Calculated properties

Sc4FePd in P4/mmm / LDA (remark: doubtful: it includes the strain energy of another functional's geometry) / formation energy: -0.34 eV/atom
PuPt in Pm-3m / PBEsol / formation energy: -0.82 eV/atom
CsScMgF6 in P312 / PBEsol / formation energy: -3.60 eV/atom
Sr6TaO8 in Fm-3m / revTPSS (remark: doubtful: it includes the strain energy of another functional's geometry) / formation energy: -2.77 eV/atom
Ta2Ti3Si4 in P21/c / r²SCAN / formation energy: -0.76 eV/atom
Mg2TiNbIr2Zn2 in P-4m2 / PBEsol / formation energy: -0.37 eV/atom
ordered Ti0.5Zr0.5N in C2/m / PET-OMat-S (machine-learned potential) / formation energy: -1.75 eV/atom
Mg2Ge2PSb3 in C2 / PBEsol / formation energy: -0.08 eV/atom
Lu2ZnPtO6 in C2/m / LDA (remark: doubtful: it includes the strain energy of another functional's geometry) / formation energy: -2.45 eV/atom
Mg2Mn2S3Se in C2/m / PBEsol / formation energy: -0.93 eV/atom
Ir4Au5 in I4/mmm / PBEsol / formation energy: 0.32 eV/atom
Mn5Ga in Cmmm / r²SCAN (remark: doubtful: it includes the strain energy of another functional's geometry) / formation energy: 0.16 eV/atom
YPt2Ni in P4/mmm / PBEsol / formation energy: -0.78 eV/atom
Al4Ta3NbO16 in C2 / PBEsol / formation energy: -2.98 eV/atom
Au2C2N2TeSe in P3m1 / r²SCAN / formation energy: 0.50 eV/atom
UCu2Si2 in I4/mmm / HSE06 / formation energy: -0.55 eV/atom
PdWS2Se2 in P-3m1 / HSE06 (remark: doubtful: it includes the strain energy of another functional's geometry) / formation energy: -0.21 eV/atom
Sr2Ge3S8 in C2/m / HSE06 / formation energy: -0.78 eV/atom
Fe4Pt in I4/m / WC / formation energy: -0.04 eV/atom
Mo3Ag in Pm-3n / PET-OMAD-S (machine-learned potential) / formation energy: 0.37 eV/atom
In3AlP2Sb2 in P-4m2 / r²SCAN / formation energy: -0.31 eV/atom
LiSr2AuO4 in P4/mmm / HSE06 / formation energy: -1.92 eV/atom
Hf3IrPdIn3 in P-6 / r²SCAN / formation energy: -0.63 eV/atom
ordered Ta0.5Nb0.5P in P3m1 / AM05 (remark: doubtful: it includes the strain energy of another functional's geometry) / formation energy: -0.10 eV/atom